Simulation summary

α-cristobalite SiO2(101) with 4.9 single silanols per nm², band of the Si-O stretch of O bonded to C and Si (mixed with the symmetric Si-C stretch of CH3 bonded to Si; one mode per cell) at the reacting site after the step O-H* + SiMe3(OEt) → O-SiMe2(OEt)* + CH4, 1.6 nm² cell
functional: r²SCAN+rVV10
remark: the product may have lower forms
mean length of the stretching bonds: 1.682 Å
Cartesian force constant between the bond's two atoms (along the bond): 18.5 eV/Å²
share of the named motion in the band: 34 %